DFT results

We ran r2SCAN on Nb2NiAu (space group P4/mmm) and found that its permittivity at 633 nm (ε1) is -9.8 and its permittivity at 633 nm (ε2) is 18.